First-principles data

| compound | theory | remark | result |
|---|---|---|---|
| non-crystalline Si0.79Zr0.14Ba0.07O0.32N1.07 | r2SCAN+rVV10 | a learned potential made the glass | density 3.659 g/cm³; Young's modulus 171 GPa; mean coordination of the cations 4.62; mean bond length 1.982 Å; formation energy -1.59 eV/atom |
| non-crystalline Al2O3-Y2O3-SiO2 (molar ratio 26.5:25:48.5) | DFT-r2SCAN | a learned potential made the glass | static dielectric constant 9.99 |
| non-crystalline Ga10Te90 | r2SCAN+rVV10 | a learned potential made the glass | density 5.647 g/cm³; Young's modulus 20.9 GPa; mean coordination 2.56; mean bond length 2.799 Å; formation energy 0.0168 eV/atom |
| non-crystalline Se59As31Te10 | r2SCAN with HSE06's shift | a learned potential made the glass | refractive index at 1550 nm 2.986 |